## Zn5Se3Te2 in Imm2
Stillinger-Weber (force field) results
mean atomic volume: 25.0 Å3/atom

## ordered Mg0.8Zn0.2O in No. 12
rigid-ion Morse (force field) results
mean atomic volume: 9.4 Å3/atom

## InAlPBi in No. 25
PBEsol results
mean atomic volume: 28.2 Å3/atom

## TaNbRu2 in P4/mmm
PBEsol results
mean atomic volume: 15.6 Å3/atom

## AlGa2Sb3 in No. 44
PBEsol results
mean atomic volume: 28.7 Å3/atom

## V2RuCoSi2 in Pmn21
PBE results
mean atomic volume: 12.9 Å3/atom

## RuAs4 in No. 14
PET-OMAD-S (machine-learned potential) results
mean atomic volume: 18.6 Å3/atom

## Ca2K5P3 in No. 139
MACE-MPA-0+D3(BJ) (machine-learned potential) results
mean atomic volume: 29.1 Å3/atom